compound; symmetry; case; theory; remark; E_form [eV/atom]; experimental value
Pb2HfTiO6; #44; -; MS2; doubtful: it includes the strain energy of another functional's geometry; -2.43; -
KInS2; I-42d; -; DFT-PBEsol; -; -0.92; -
Pt2Ga3Sn; #160; -; PET-MAD-S 1.6 (machine-learned potential); -; -0.58; -
TaTi3Si4; Pmmm; -; WC; -; -0.53; -
ScAlAs2; P3m1; -; DFT-PBE; -; -0.62; -
Hf2TiNbN4; #160; -; DFT-PBE; doubtful: it includes the strain energy of another functional's geometry; -1.62; -
PdNiAg2Sn4; #164; -; DFT-PBEsol; -; -0.22; -
Li2NbTaO6; #148; R-3 order with 100% unlike pairs; SevenNet-l3i5 (machine-learned potential); -; -2.57; -
GST124; #160; -; MACE-MPA-0 (machine-learned potential); doubtful: it includes the strain energy of another functional's geometry; -0.14; GeSb2Te4 (layered tetradymite-like, R-3m): formation enthalpy = -79.14 kJ/mol, or -0.1172 eV/atom (298 K, silver-saturated, extrapolated from 455-505 K, EMF of galvanic cells)
ZrMoSi4; #3; -; DFT-PBEsol; doubtful: it includes the strain energy of another functional's geometry; -0.58; -
Mn6IrPt; #187; -; DFT-PBE; -; -0.17; -
Sn3SiO8; #25; -; MACE-MPA-0 (machine-learned potential); -; -1.96; -
CuLi2Sn; #225; -; DFT (LDA); -; -0.21; -
B20 ruthenium monosilicide; -; -; DFT-PBEsol; doubtful: it includes the strain energy of another functional's geometry; -0.67; RuSi (phase not stated): formation enthalpy = -67 kJ/mol (298 K)
HfNb3O8; Immm; -; DFT-PBEsol; -; -2.77; -
NaLiH2; #123; -; DFT-PBEsol; -; -0.27; -
TiMoGe; P-62m; -; DFT-PBE; doubtful: it includes the strain energy of another functional's geometry; -0.39; -
Cd7Ge; #123; -; PET-OMat-S (machine-learned potential); -; 0.06; -
CsKF2; #166; -; DFT-PBE; -; -2.65; -
CaNi2As2; #139; -; SevenNet-0 (machine-learned potential); -; -0.69; -
KLaZr2O6; #123; -; SevenNet-l3i5 (machine-learned potential); -; -3.13; -
InGaAl2P4; #8; -; PET-MAD-S 1.6 (machine-learned potential); -; -0.58; -
VWO5; #107; -; DFT (LDA); -; -2.40; -
LiMnAs; P4/nmm; -; AM05; doubtful: it includes the strain energy of another functional's geometry; -0.45; -
Pb2GeSn; #156; -; DFT (r2SCAN); -; 0.24; -
Re2OsB2; #127; -; SevenNet-0 (machine-learned potential); -; -0.05; -
InTaCl8; #3; -; PET-OMAD-S+D3(BJ) (machine-learned potential); -; -1.29; -
Sc2InAl2N5; #71; -; DFT-PBE; doubtful: it includes the strain energy of another functional's geometry; -1.07; -
Hf2Si3C4Ge; R3m; -; rev-vdW-DF2; -; -0.07; -
TiMoSTe3; #156; -; rev-vdW-DF2; -; -0.63; -
La3Pb7; #65; -; PET-MAD-S 1.6 (machine-learned potential); -; -0.63; -
CdZn4O5; #8; -; vdW-DF; doubtful: it includes the strain energy of another functional's geometry; -1.49; -